| Formula | System | Theory | Remark | Result |
|---|---|---|---|---|
| amorphous Ga-Zn oxide (Ga:Zn = 5:1) | Ga atom (bonded to 4 O; 3.21 Å from the defect) at interstitial H (charge -1; as a hydroxyl; nearest metals Ga at 2.3 Å, Ga at 2.4 Å, Ga at 2.6 Å, Ga at 2.7 Å and Zn at 3.1 Å) | LAK on r²SCAN geometries | such values missed their lab check; a learned potential made the glass; metals trap two of the electrons | quadrupole coupling C_Q of ⁷¹Ga 23.9 MHz |
| amorphous Ga-Zn oxide (Ga:Zn = 1:5) | Ga atom (bonded to 4 O at 1.79 to 1.88 Å) (the lower in coupling of 2 such), defect-free, quenched sample 5 | HSE06 on r²SCAN geometries | such values missed their lab check; a learned potential made the glass | quadrupole coupling C_Q of ⁷¹Ga -14.0 MHz |
| amorphous In-Ga-Zn-O (In:Ga:Zn = 1:4:1) | Ga atom (bonded to 4 O; 3.90 Å from the defect) at interstitial H (charge -1; as a hydroxyl; nearest metals Ga at 2.5 Å, Ga at 2.6 Å, In at 2.8 Å, Ga at 2.8 Å and Ga at 3.6 Å) | LAK on r²SCAN geometries | such values missed their lab check; a learned potential made the glass; metals trap two of the electrons, and in HSE06 such forms are almost never as stable as charge +1 | quadrupole coupling C_Q of ⁷¹Ga 20.3 MHz |
| amorphous Ga-Zn mixed oxide with a molar Ga-to-Zn ratio of 1:1 | Ga atom (bonded to 4 O; 3.87 Å from the defect) at interstitial H (charge -1; as a hydroxyl; nearest metals Zn at 2.4 Å, Zn at 2.5 Å, Ga at 2.6 Å, Ga at 2.7 Å and Zn at 2.7 Å) | HSE06 on r²SCAN geometries | such values missed their lab check; a learned potential made the glass; metals trap two of the electrons; includes a lasting rearrangement of the glass | quadrupole coupling C_Q of ⁷¹Ga 21.4 MHz |
| amorphous In-Ga mixed oxide with a molar In-to-Ga ratio of 1:2 | Ga atom (bonded to 4 O at 1.81 to 1.87 Å), pristine, quenched model 8 | HSE06 on r²SCAN geometries | such values missed their lab check; a learned potential made the glass | quadrupole coupling C_Q of ⁷¹Ga 20.9 MHz |
| amorphous In-Ga-Zn-O (In:Ga:Zn = 1:3:6) | Ga atom (bonded to 4 O; 3.54 Å from the defect) at an O vacancy with one H 2.5 Å away (charge -1; as H on metal; the missing O was bonded to 1 Ga and 2 Zn; the metals nearest to the vacant site are Zn at 1.3 Å, Ga at 1.7 Å, Ga at 2.8 Å, Zn at 2.9 Å and Zn at 3.4 Å) | r2SCAN | such values missed their lab check; a learned potential made the glass; metals trap two of the electrons, and in HSE06 such forms are almost never as stable as charge +1 | quadrupole coupling C_Q of ⁷¹Ga 12.4 MHz; field-gradient asymmetry η 0.26 |
| amorphous In-Ga oxide (In:Ga = 1:5) | Ga atom (bonded to 4 O; 3.75 Å from the defect) at interstitial H (charge -1; as H on metal; nearest metals Ga at 1.6 Å, Ga at 2.9 Å, In at 3.4 Å, In at 3.4 Å and Ga at 3.5 Å) | LAK on r²SCAN geometries | such values missed their lab check; a learned potential made the glass; usually not the lowest form at this charge | quadrupole coupling C_Q of ⁷¹Ga -14.8 MHz |
| amorphous In-Ga mixed oxide with a molar In-to-Ga ratio of 2:1 | Ga atom (bonded to 5 O; 2.37 Å from the defect) at an O vacancy holding two H (charge +2; as one H on metal and a hydroxyl; the missing O was bonded to 1 In and 2 Ga; nearest metals Ga at 1.8 Å, Ga at 2.0 Å, In at 2.6 Å, In at 3.3 Å and In at 3.3 Å) | LAK on r²SCAN geometries | such values missed their lab check; a learned potential made the glass; includes a lasting rearrangement of the glass | quadrupole coupling C_Q of ⁷¹Ga -20.6 MHz |